DFT results

| Compound | Space group | Case | Method | Remark | Result | experiment |
|---|---|---|---|---|---|---|
| NbC | F-43m | (110) surface, 10.2 Å film | GGA-PBE | doubtful: it includes the strain energy of another functional's geometry | surface energy γ 1.96 J/m2 | NbC (Fm-3m): mean surface energy 2.35 J/m² |
| Ge₃Si₂Sn | Imm2, #44 | - | HSE06@PBE | - | calculated band-gap energy 0.75 eV | - |
| Rh-Ag compound RhAg₃ | Cmmm, #65 | - | revTPSS | doubtful: it includes the strain energy of another functional's geometry | E_f 0.17 eV atom⁻¹ | - |
| Pt2Mo-type VNi2 | Immm | (100) surface, 7.5 Å film | rev-vdW-DF2 | doubtful: it includes the strain energy of another functional's geometry | surface energy γ 2.89 J/m2 | - |
| hexagonal diyttrium dioxide sulfide | P3̄m1, #164 | - | LDA | - | calculated smallest direct gap 3.178 eV | - |
| gallium aluminum phosphide (Ga₅AlP₆) | C222, #21 | Si_{P} defect (next to 4 Ga), 1 out of 12 | r²SCAN | - | cell length a 5.444 Å; b 16.55 Å; length of lattice vector c 5.449 Å; average of the 4 shortest interatomic distances from the doping site 2.389 Å; volume change per atom 0.730 % | - |
| TiMoN | I41md | (110) surface, 7.4 Å film | r2SCAN+rVV10 | - | average DOS within approximately ±0.2 eV of the Fermi level 0.779 states/eV per atom | - |
| LiBiCl2Br2 | Cmmm | sheet, 2 layers | PBEsol+D3(BJ) | - | cleavage energy 0.39 J/m2 | - |
| calcium cadmium arsenide (CaCd₂As₂) | P3̄m1, #164 | (112̄0) facet, film thickness 6.7 Å | BLYP | - | calculated band-gap energy 0.17 eV | - |
| Ag₂GeS₃ | Cmc2₁, #36 | (100) facet, film thickness 11.7 Å | LAK | doubtful: it includes the strain energy of another functional's geometry | surface energy γ 0.26 J/m2 | - |
| rubidium hexafluorostannate(IV) | P3̄m1, #164 | (101̄0) facet, film thickness 21.4 Å | GGA-PBE | - | CBM depth below vacuum 2.13 eV | - |
| magnesium mercury sulfide (MgHgS₂) | P4/mmm, #123 | (110) facet, film thickness 16.3 Å | LDA | doubtful: it includes the strain energy of another functional's geometry | surface energy γ 0.55 J/m2 | - |
| Ba2ZrTiO6 | P4mm | - | PW91 | - | cell volume per atom 14.3 A^3/atom | - |
| zinc-blende BeSe | F-43m | - | GGA-PBEsol | - | cell length a 5.135 Å; ρ_calc 4.317 g/cm³; average nearest-neighbour interatomic distance 2.223 Å; average bond length from Se to its 4 closest atoms 2.223 Å | a = 5.139 Å (sphalerite, 298 K), density 4.315 g/cm³ (sphalerite) |
| GeO₄Si | Pmn2₁, #31 | (100) facet, film thickness 8.3 Å | HSE06@PBE | - | calculated band-gap energy 2.97 eV | - |
| antifluorite dilithium selenide | - | (111) facet, film thickness 10.3 Å | GGA-PBEsol | - | IP 4.57 eV | - |
| Li2TaNbO6 | R-3 | (11-20) surface, 10.4 Å film | WC | doubtful: the cells may differ in a second way, such as a distortion that only some of them made, so their differences needn't come from the stated change | IP 6.83 eV | - |
| body-centered tetragonal zinc monoxide | - | In_{Zn} defect, 1 out of 16 | GGA-PBEsol | - | cell length a 5.574 Å; length of lattice vector c 3.275 Å; average of the 4 shortest interatomic distances from the doping site 2.090 Å; volume change per atom 2.516 % | - |
| LaYTa2O8 | P1 | - | GGA-PBE | - | E_f -3.12 eV atom⁻¹ | - |
| sodium lithium tantalum oxide (NaLiTa₂O₆) | R3, #146 | Li_{Na}× defect, cell size N_atoms = 40 | GGA-PBE | - | average displacement of first-nearest-neighbor atoms away from the defect site -0.074 Å; largest displacement magnitude among host-lattice atoms 0.125 Å | - |
| Pb₂STe | P4/mmm, #123 | - | WC | doubtful: it includes the strain energy of another functional's geometry | E_mix (ref. PbS and PbTe, both Fm3̄m) 91.23 meV per atom | - |
| wurtzite mercury(II) sulfide | P6₃mc, #186 | (112̄0) facet, film thickness 8.3 Å | GGA-PBE | - | IP 5.70 eV | HgS (phase not stated): ionisation energy 5.9 eV (photoelectric threshold) |
| lithium hexafluorohafnate | P3̄1m, #162 | (101̄0) facet, film thickness 4.3 Å | HSE06@PBE | - | calculated band-gap energy 9.45 eV | - |
| FeB-type titanium monoboride | - | (001) facet, film thickness 4.6 Å | LDA | - | vacuum work function 3.61 eV | - |
| Ru2IrAg | Pmmm | Pd substituting for Ru, 6.25% Pd | GGA-PBE | - | average DOS within approximately ±0.4 eV of the Fermi level 1.189 states/eV per atom | - |
| Ge4N4OS | Cm | neutral Ge vacancy (4-fold site), 30-atom cell | LDA | doubtful | maximum local spin moment 0.358 μB | - |
| GeNiPdSi | Pmn2₁, #31 | - | r²SCAN | - | average DOS within approximately ±0.2 eV of the Fermi level 0.280 states/eV per atom | - |
| platinum cobalt oxide (PtCoO₂) | R3̄m, #166 | Pt_{Co}× defect, cell size N_atoms = 28 | GGA-PBEsol | doubtful | average DOS within approximately ±0.4 eV of the Fermi level 0.317 states/eV per atom | - |
| magnesium cadmium zinc oxide (MgCd₃Zn₂O₆) | P3m1, #156 | - | MACE-MPA-0 (machine-learned potential) | - | E_f -1.49 eV atom⁻¹ | - |
| MoGeSi | I4mm | (110) surface, 7.0 Å film | optB88-vdW | - | vacuum work function 4.38 eV | - |
| W-Mo compound W₂Mo | C2/m, #12 | (100) facet, film thickness 9.5 Å | r²SCAN | - | average DOS within approximately ±0.2 eV of the Fermi level 0.969 states/eV per atom | - |
| gallium aluminum phosphide (GaAl₂P₃) | - | (010) slab, film thickness ~12 Å, {110}-oriented with respect to the parent cubic axes | RPBE+D3 | - | CBM depth below vacuum 4.33 eV | - |